Computed values

WMoS2Se2 [Cm], +3.6% uniaxial strain along [001], other dimensions held
functional: rVV10
electron effective mass: 0.79 m₀

SnSi4Ge5 [I-4, tetragonal]
functional: r²SCAN
remark: doubtful
electron effective mass: 0.26 m₀

AuCu5Cl6 [R3, rhombohedral]
functional: LDA
remark: doubtful: it relaxed to a cell whose proportions differ from the given one's by over 8%
electron effective mass: 0.39 m₀

Na2TaNbO6 [R-3, rhombohedral]
functional: GGA-PBEsol
remark: doubtful
electron effective mass: 0.47 m₀

Y2Al3BN6 [Cm, monoclinic], using the In2Al3BN6 cell parameters
functional: LDA
electron effective mass: 0.87 m₀

Sc2SrSnO6 [R3]
functional: GGA-PBE
electron effective mass: 0.54 m₀

titanium orthosilicate [P321, trigonal]
functional: MS2
electron effective mass: 2.44 m₀

ilmenite-type ZnGeO3 [R-3], +2% uniaxial strain along [1-100]
functional: GGA-PBE
electron effective mass: 0.21 m₀

Hf3ZrO8 [P-1, triclinic]
functional: GGA-PBE
electron effective mass: 0.91 m₀

SnZnO2 [P4mm], at 4.5 GPa
functional: GLLB-SC
electron effective mass: 0.45 m₀

In2O3 [C2/m], +2% biaxial strain in the (100) plane, other dimensions held
functional: GGA-PBEsol
electron effective mass: 0.14 m₀
measured: unstrained In2O3 (cubic, Ia-3): electron mass = 0.3 m_e

vacancy-ordered double perovskite cesium hexachlorostannate(IV), uniaxial [001] strain of +0.8%
functional: r2SCAN+D3(BJ)
electron effective mass: 0.57 m₀